Calculated properties

## amorphous Sb16Te76Se8 (at.%)
r²SCAN+rVV10 results
remark: a learned potential made the glass; this method failed its lab check; its conductivities tend to be low
κAF(600 K): 0.159 W/m-K

## amorphous (ZnO)0.681(WO3)0.22(Ga2O3)0.099
r²SCAN+rVV10 results
remark: a learned potential made the glass; this method failed its lab check; its conductivities tend to be low
κAF(100 K): 0.384 W/m-K
κAF(150 K): 0.486 W/m-K
κAF(200 K): 0.550 W/m-K
κAF(250 K): 0.594 W/m-K
κAF(400 K): 0.663 W/m-K
κAF(500 K): 0.685 W/m-K

## amorphous Si93Zr7 oxide
r²SCAN+rVV10 results
remark: a learned potential made the glass; this method failed its lab check; its conductivities tend to be low
κAF(100 K): 0.446 W/m-K
κAF(150 K): 0.612 W/m-K
κAF(200 K): 0.727 W/m-K
κAF(250 K): 0.811 W/m-K
κAF(400 K): 0.961 W/m-K
κAF(500 K): 1.02 W/m-K

## amorphous C58H32B10 (density 2.536 g/cm³)
r²SCAN+rVV10 results
remark: a learned potential made the glass; the glass is under strong stress; this method failed its lab check; its conductivities tend to be low
κAF(100 K): 0.431 W/m-K
κAF(150 K): 0.788 W/m-K
κAF(200 K): 1.13 W/m-K
κAF(250 K): 1.43 W/m-K
κAF(400 K): 2.08 W/m-K
κAF(500 K): 2.35 W/m-K

## amorphous Si0.7Y0.3O1.11N0.5
r²SCAN+rVV10 results
remark: a learned potential made the glass; this method failed its lab check; its conductivities tend to be low
κAF(600 K): 1.01 W/m-K

## amorphous Y0.37Si0.33Al0.3O1.32N0.23
r²SCAN+rVV10 results
remark: a learned potential made the glass; this method failed its lab check; its conductivities tend to be low
κAF(600 K): 1.06 W/m-K

## amorphous Al2O3–SrO–ZrO2 (69.5 mol% Al2O3, 22 mol% SrO, 8.5 mol% ZrO2)
r²SCAN+rVV10 results
remark: a learned potential made the glass; this method failed its lab check; its conductivities tend to be low
κAF(600 K): 1.44 W/m-K

## amorphous Sb39Se61 (at.%)
r²SCAN+rVV10 results
remark: a learned potential made the glass; this method failed its lab check; its conductivities tend to be low
κAF(100 K): 0.159 W/m-K
κAF(150 K): 0.170 W/m-K
κAF(200 K): 0.175 W/m-K
κAF(250 K): 0.178 W/m-K
κAF(400 K): 0.180 W/m-K
κAF(500 K): 0.181 W/m-K